Task: estimate the r2SCAN+SOC result for Pd12Au3Bi in P4/mmm.
Answer: mean density of states in a window of roughly ±0.4 eV centred on E<sub>F</sub> 1.049 states/eV per atom

Task: estimate the hybrid DFT (HSE06) result for zinc at the copper position (ZnCu) in rhombohedral Cu<sub>2</sub>Cr<sub>3</sub>SbS<sub>8</sub> in R-3m (1-in-4 replacement).
Answer: mean density of states in a window of roughly ±0.4 eV centred on E<sub>F</sub> 0.043 states/eV per atom, degree of spin polarisation around E<sub>F</sub> -72.65 %, total magnetic moment per cell 17 Bohr magnetons and highest spin moment of any atom 2.871 Bohr magnetons